DFT results

At the GGA-PBEsol level, Li<sub>3</sub>Pd<sub>4</sub>Al (Im-3m, cubic) shows a mass density of 7.61 g/cc, an energy relative to the most stable decomposition products of 6 meV per atom and a N(E<sub>F</sub>) of 0.25 per eV per atom.

At the HSEsol level, α-germanium monoselenide (Pnma, orthorhombic) shows an E<sub>f</sub> of -0.22 eV/atom. Measurements on it find a formation enthalpy of -50.3 kJ/mol (298.15 K, fluorine combustion calorimetry).

According to isotropic Eliashberg theory in PBEsol, Be<sub>3</sub>Ti<sub>4</sub>N<sub>6</sub> (R3m, rhombohedral) has a T<sub>c</sub> (isotropic Migdal–Eliashberg) of 2.3 K.

At the HSE level, copper(I) dicyanamide (CuC<sub>2</sub>N<sub>3</sub>) (Cmcm, orthorhombic) shows a computed energy band gap of 3.40 eV.

According to r²SCAN, MnFeAl<sub>2</sub> (Fm-3m, cubic) (spin polarisation off) has an E<sub>f</sub> of 0.07 eV/atom.

According to PBEsol, quasi-harmonic to first order, LiTiO<sub>2</sub> (I4<sub>1</sub>/amd, tetragonal) has a PBEsol coefficient of linear thermal expansion (CLTE) at 300 K, averaged over the three axes of 12.9 10⁻⁶/K, an average α<sub>L</sub> (PBEsol, 300–1000 K) of 15.6 10⁻⁶/K, a mode-averaged Grüneisen parameter at 300 K calculated with the PBEsol functional of 1.79, a thermal pressure coefficient αK_T at 300 K (PBEsol) of 6.59 MPa/K, a PBEsol linear CTE along a at 300 K of 10.7 10⁻⁶/K and a PBEsol linear thermal expansion coefficient along the b axis at 300 K of 10.7 10⁻⁶/K.

According to r²SCAN, ordered NaTa<sub>0.5</sub>Nb<sub>0.5</sub>O<sub>2</sub> (P-6m2, hexagonal) has a B<sub>0</sub> of 167 GPa.

According to r²SCAN, a (101)-oriented surface of TaNiIr (Pnma, orthorhombic) (spin polarisation off) has a workfunction of 4.53 eV.